{"compound": "BeBrCl", "space_group": "Cmmm", "method": "r2SCAN+rVV10", "magnetic moment [Bohr magnetons per atom]": 0.00}
{"compound": "La₂LuSn", "space_group": "P4/mmm", "method": "r2SCAN", "electron-phonon resistivity at 300 K [uOhm cm]": 79.7}
{"compound": "ZrSiSe₄", "space_group": "Cmc2₁", "method": "r2SCAN+rVV10", "mean atomic volume [Å^3/atom]": 23.9}
{"compound": "LuSc(BO₃)₂", "space_group": "R-3", "method": "r2SCAN", "formation energy per atom [eV atom⁻¹]": -3.30}
{"compound": "Li2PdPt", "space_group": "P63/mmc", "method": "PBEsol", "electron-phonon resistivity at 300 K [uOhm cm]": 4.2}
{"compound": "KGeSiH", "space_group": "C2/m", "method": "r2SCAN with independent particles and r2SCAN's gap, where absorption reaches 1 per μm", "remark": "by direct transitions alone, 0.31 eV above the indirect gap", "E(α = 1 μm⁻¹) [eV]": 1.64}
{"compound": "AgCu₅S₄", "space_group": "Cm", "method": "r2SCAN", "remark": "the magnetic order is undecided", "magnetic moment [Bohr magnetons per atom]": 0.13}
{"compound": "TlNdS2", "space_group": "Fd-3m", "method": "r2SCAN", "remark": "4f moments left out", "magnetic moment [Bohr magnetons per atom]": 0.00}